Simulation summary

With PBEsol, we obtain for K3AsS4 (I-42m) a theoretical bandgap of 2.13 eV.

Calculations on Cd2Pb3Sn3S8 (Pmm2) (+1.5% [100] uniaxial strain) with HSE06 yield a theoretical bandgap of 0.20 eV.

With AM05, we obtain for ZrTa2Fe3 (P4/mmm) (-1.2% biaxial strain in the (001) plane) a theoretical bandgap of 0.00 eV.

With HSE06, we obtain for LaNa3S3 (R-3) a theoretical bandgap of 4.12 eV.

Calculations on GaAl2B2P4N (Imm2) with mTASK yield a theoretical bandgap of 1.14 eV.

With PBEsol+SOC, we obtain for LaCo (P6_3/mmc) ((0001) in-plane biaxial strain of +1%, no out-of-plane cell relaxation) a theoretical bandgap of 0.00 eV.

As measured, unstrained IrSn2 (Fm-3m) has a band gap of 0 eV (a metal, no gap). Calculations on IrSn2 (Fm-3m) ((001) in-plane biaxial strain of +1.6%, no out-of-plane cell relaxation) with HSEsol yield a theoretical bandgap of 0.00 eV.

With HSE12s, we obtain for Pt3Cu4Sn (C2/m) a theoretical bandgap of 0.00 eV.

With BLYP, we obtain for Cr4PtPd2Ni3 (P4mm) (remark: not the ground state) a theoretical bandgap of 0.00 eV.

Calculations on Rb2AgBiBr6 (Fm-3m) with r2SCAN yield a theoretical bandgap of 1.63 eV.

Calculations on Zn4O3Te (I-42m) with HSE06 yield a theoretical bandgap of 1.25 eV.

With HSE06+D3(BJ), we obtain for C6H5NS3 (P2_1/m) (under 1 GPa pressure) a theoretical bandgap of 1.83 eV.

Calculations on CrMn2I6 (C2/m) with B1WC yield a theoretical bandgap of 1.63 eV.

With optB86b-vdW, we obtain for MnRh2In (P4/mmm) (-2% biaxial strain parallel to (001)) a theoretical bandgap of 0.00 eV.

With HSE06+D3, we obtain for C6H6S6 (P21/c) (+2.4% uniaxial strain along [010], other dimensions held) (remark: doubtful: a control may not isolate what it is meant to, or may not be quite as described) a theoretical bandgap of 3.56 eV.

Calculations on In3Al2B3P8 (P222) ((010) in-plane biaxial strain of +2%, no out-of-plane cell relaxation) with LDA yield a theoretical bandgap of 0.55 eV.

Calculations on Fe3Co3Pd2 (P4mm) (under 6 GPa pressure) with TM yield a theoretical bandgap of 0.00 eV.

Calculations on InGeP (P3m1) ((0001) in-plane biaxial strain of +1.5%, no out-of-plane cell relaxation) with HSE06 yield a theoretical bandgap of 0.54 eV.

Calculations on Ge2STe (R3m) with GW (G₀W₀@PBE) yield a theoretical bandgap of 0.31 eV.

With HSE06, we obtain for Ca3Hf2Se7 (I4/mmm) a theoretical bandgap of 0.52 eV.

With HSE06, we obtain for CrV2CN2 (I4/mmm) (remark: not the ground state; doubtful) a theoretical bandgap of 0.00 eV.

With HSE06, we obtain for InBi (P2/m) (ordered P2/m structure with 50% unlike-atom pairs) a theoretical bandgap of 0.00 eV.

Calculations on TaFe6In (P4/mmm) with PBEsol+DMFT yield a theoretical bandgap of 0.00 eV.

With LDA, we obtain for Nb2Os3Sn2 (R3m) (-3% strain along [0001], no Poisson relaxation) a theoretical bandgap of 0.00 eV.

With DD-PBE0, we obtain for C20H17ClN2O4 (P1) a theoretical bandgap of 5.38 eV.

With DD-RSH-CAM, we obtain for Cs2SeI6 (Fm-3m) a theoretical bandgap of 1.97 eV.

With HISS, we obtain for Fe4Ni3Mn (Pmmm) (remark: doubtful: it relaxed to a cell whose proportions differ from the given one's by over 8%) a theoretical bandgap of 0.00 eV.

With N12-SX, we obtain for AuS (P6_3/mmc) a theoretical bandgap of 0.00 eV.

With HSE06, we obtain for CaAuP (I-4m2) a theoretical bandgap of 0.00 eV.

Experimentally, Sb2O3 (senarmontite, Fd-3m) at ambient pressure has a band gap of 4.2 eV. With PBEsol, we obtain for Sb2O3 (P6_3mc) (under 8 GPa pressure) a theoretical bandgap of 0.69 eV.

Calculations on WTi2Se6 (P-31m) with SCAN yield a theoretical bandgap of 0.00 eV.

With r2SCAN, we obtain for Mo3Ir2NiSi3 (P3m1) (lattice fixed to that of Mo3Co2NiSi3) a theoretical bandgap of 0.00 eV.